{"compound": "ordered CdS₀.₈Se₀.₂", "space_group": "Cm", "method": "PET-OMAD-S (machine-learned potential)", "lowest optical phonon at the zone centre (negative if imaginary) [cm⁻¹]": 38.26}
{"compound": "B₂NP", "space_group": "Cmm2", "method": "PBE+D3(BJ)", "lowest optical phonon at the zone centre (negative if imaginary) [cm⁻¹]": 68.74}
{"compound": "HfSeO", "system": "ultrathin sheet", "method": "GGA-PBEsol", "lowest optical phonon at the zone centre (negative if imaginary) [cm⁻¹]": 129.2}
{"compound": "lithium tin tungsten telluride (Li₂SnWTe₆)", "space_group": "R3", "method": "PET-OMat-S (machine-learned potential)", "lowest optical phonon at the zone centre (negative if imaginary) [cm⁻¹]": 35.79}